First-principles data

crystal	case	theory	remark	quadrupole coupling C_Q of ¹⁷O [MHz]
InGaZnO4 (amorphous, low density, 5.53 g/cm³)	O atom (bonded to 2 Ga and 1 Zn; 3.79 Å from the defect) at interstitial H (charge -1; as a hydroxyl; nearest metals Zn at 2.5 Å, Zn at 2.5 Å, In at 2.6 Å, Ga at 2.7 Å and Ga at 2.9 Å)	LAK on r2SCAN geometries	such values missed their lab check; a learned potential made the glass; metals trap two of the electrons, and in HSE06 such forms are almost never as stable as charge +1	5.92